Calculations on Hf2CO2 [P-3m1, no. 164] with r2SCAN+rVV10 yield a density of 11.50 g/cm³, an energy above competing phases of 161 meV/atom and a cohesive energy of 7.96 eV/atom. Calculations on Sc3Zr6Al2Ge6Te [Pmmn, no. 59] with r2SCAN+rVV10 yield a density of 6.11 g/cm³, an energy above competing phases of 55 meV/atom, a cohesive energy of 5.50 eV/atom and a states at Fermi level of 0.44 per eV per atom. With r2SCAN meta-GGA, we obtain for Li2CuPO4 [Pmn2_1, no. 31] a density of 3.56 g/cm³, an energy above competing phases of 55 meV/atom and a cohesive energy of 4.85 eV/atom. Calculations on LiMg2Pt [Fm-3m, no. 225] with r2SCAN meta-GGA yield a density of 6.41 g/cm³, an energy above competing phases of -48 meV/atom, a cohesive energy of 3.32 eV/atom and a states at Fermi level of 0.35 per eV per atom. In experiments on Mg2V2O7 (triclinic, P-1), the density is 3.1 g/cm³. With r2SCAN+U, we obtain for magnesium pyrovanadate (Mg2V2O7) [C2/m, no. 12] a density of 3.29 g/cm³ and an energy above competing phases of 12 meV/atom. With r2SCAN+rVV10, we obtain for Rb2Nb40Sb11Se4I2 [Imm2, no. 44] a density of 7.77 g/cm³, an energy above competing phases of 54 meV/atom, a cohesive energy of 5.85 eV/atom and a states at Fermi level of 0.39 per eV per atom. With r2SCAN meta-GGA, we obtain for Nb14CrB30 [P6/mmm] (no spin) a density of 6.78 g/cm³, a cohesive energy of 6.92 eV/atom and a states at Fermi level of 0.376 per eV per atom. With r2SCAN meta-GGA, we obtain for Cs2TeCl2F4 [P-1, no. 2] a density of 3.58 g/cm³ and a cohesive energy of 3.37 eV/atom. With DFT (PBEsol), we obtain for Nd2YSbO7 [C222_1, no. 20] a density of 6.49 g/cm³ and an energy above competing phases of 36 meV/atom. Calculations on Sc2HfN [P3m1, no. 156] with r2SCAN meta-GGA yield a density of 6.74 g/cm³, a cohesive energy of 5.89 eV/atom and a states at Fermi level of 0.431 per eV per atom. When Ga2S3 (Cc) is measured, the cohesive energy is 3.92 eV per atom (heats of formation). When Ga2S3 (monoclinic, wurtzite superstructure, Cc) is measured, the density is 3.77 g/cm³. Calculations on gallium(III) sulfide (Ga2S3) [P-3m1, no. 164] with r2SCAN+rVV10 yield a density of 3.86 g/cm³, an energy above competing phases of 68 meV/atom and a cohesive energy of 3.81 eV/atom. Experiment gives Rh2(SO4)3 (R-3) a density of 3.94 g/cm³. With r2SCAN+rVV10, we obtain for rhodium sulfate (Rh2(SO4)3) [R-3, no. 148] a density of 3.95 g/cm³, an energy above competing phases of -126 meV/atom and a cohesive energy of 4.47 eV/atom. Calculations on YTiSb [P4/nmm, no. 129] with r2SCAN+rVV10 yield a density of 6.17 g/cm³, an energy above competing phases of 37 meV/atom, a cohesive energy of 4.92 eV/atom and a states at Fermi level of 0.61 per eV per atom. With r2SCAN meta-GGA, we obtain for Fe9Al2B9 [Cmcm, no. 63] a density of 6.30 g/cm³, an energy above competing phases of 30 meV/atom, a cohesive energy of 5.51 eV/atom and a states at Fermi level of 0.38 per eV per atom. Calculations on TiTaPb [P4/nmm, no. 129] with r2SCAN meta-GGA yield a density of 10.94 g/cm³, a cohesive energy of 5.11 eV/atom and a states at Fermi level of 1.024 per eV per atom. Calculations on YScBe7 [R-3m, no. 166] with r2SCAN meta-GGA yield a density of 3.00 g/cm³, an energy above competing phases of 74 meV/atom, a cohesive energy of 3.97 eV/atom and a states at Fermi level of 0.30 per eV per atom.